First-principles data

Ba5Hf4O13 [No. 139]
functional: DFT (PBEsol)
remark: its symmetry isn't settled
static relative permittivity (at 0 K): 38.2